Simulation summary

At the r2SCAN with semicore states level, a Ga atom (bonded to 5 O at 1.82 to 2.28 Å) in Ga-Zn-O in the amorphous phase (Ga:Zn at. ratio 1:1) (defect-free, melt-quenched sample 3) (remark: such values missed their lab check; a learned potential made the glass) shows a ⁷¹Ga NMR quadrupolar coupling parameter C_Q of -32.3 MHz.